formula  symmetry  method  B$_0$ [GPa]
ZrV2C  Cmcm  DFT (PBEsol)  207